Simulation summary

| crystal | symmetry | case | method | remark | result | experiment |
|---|---|---|---|---|---|---|
| ZnTe | R3m, #160 | under +2% of biaxial strain in the (111) plane | PBE+D3 | - | calculated widest gap near the Fermi level 0.852 eV; calculated gap between filled and empty levels 0.852 eV | unstrained ZnTe (F-43m): band gap = 2.2 eV (approximate) |
| Pd<sub>4</sub>GeSi | P-6, #174 | Ge<sub>Si</sub><sup>0</sup> (site 2 of 2), 36-atom cell, from the pure elements | PBEsol | - | formation energy 0.74 eV | - |
| CdPbSSe | P6<sub>3</sub>mc, #186 | (10-10) surface plane, 7.1 Å film | r2SCAN | - | ionization potential 5.52 eV | - |
| Ag | R-3m | (11-20) surface, 7.2 Å film | r2SCAN+rVV10 | doubtful: the k-mesh, or the interpolation on it, may be too coarse | work function 4.16 eV | Ag (phase not stated): work function = 4.26 eV (polycrystal, not well substantiated, photoelectric) |
| Pb<sub>4</sub>InTe<sub>5</sub> | I4/mmm, #139 | (110) surface plane, 9.6 Å film | r2SCAN | - | calculated band gap 0.00 eV | - |
| SnZnCdO<sub>4</sub> | Pmc2<sub>1</sub>, #26 | - | PBE | - | formation energy -1.36 eV per atom | - |
| Bi<sub>3</sub>SbTe<sub>6</sub> | Cm, #8 | - | SCAN | - | calculated gap between filled and empty levels 0.114 eV | - |
| laitakarite (Bi<sub>4</sub>Se<sub>3</sub>) | - | - | PBE+D3(BJ) | - | calculated gap between filled and empty levels 0.000 eV | - |
| Sn3S2Se4 | Cm | sheet, 2 layers | LDA | - | cleavage energy 0.21 J/m² | - |
| GeCSi<sub>6</sub> | Cm, #8 | (010) surface plane, 7.4 Å film | PBE | - | surface energy 1.23 J/m² | - |
| chalcopyrite InAgSe<sub>2</sub> | - | (110) surface plane, 6.4 Å film | HSEsol | - | ionization potential 6.35 eV | - |
| CoRu | P4/mmm | (110) surface, 7.2 Å film | PBEsol | - | surface energy 3.16 J/m² | - |